Computed values

Within HSE06, monoclinic La3YAu4Ge4 (C2/m) (remark: doubtful: it includes the strain energy of another functional's geometry) is found to have a mixing energy relative to LaAuGe and YAuGe in the P63/mmc structure of 3.890 meV atom⁻¹.